First-principles data

MoCl* + * → Mo* + Cl* on Mo(110), with * a surface site | r2SCAN+rVV10//rev-vdW-DF2 (remark: the same calculation in rev-vdW-DF2 missed its lab check) | activation energy from the adsorbed reactant: 0.08 eV
scission of surface-bound RhCl(CO) into surface-bound RhCl and CO on Rh(111) | rev-vdW-DF2 (remark: this method missed its lab check; an earlier saddle may be higher) | activation energy from the adsorbed reactant: 0.49 eV
the reaction Ru(dmpd)2* → Ru(dmpd)* + dmpd* on Ru(10-15), dmpd: 2,4-dimethylpentadienyl | RPBE//rev-vdW-DF2 (remark: DFT didn't follow the whole path) | activation energy from the adsorbed reactant: 0.14 eV | TS energy vs. gas-phase reactant: -1.14 eV
reaction Ir(acac)(CO)2* → Ir(CH3C(O)CC(CH3)O)(CO)2* + H* on Ir(111) precovered with 5.6 CO per nm², 1.61 nm² cell, acac: acetylacetonate | r2SCAN+rVV10//rev-vdW-DF2 (remark: the same calculation in rev-vdW-DF2 missed its lab check on clean surfaces' barriers) | activation energy from the adsorbed reactant: 1.04 eV | activation energy of the reverse reaction from the separately adsorbed products: 1.54 eV | TS energy vs. gas-phase reactant: -1.63 eV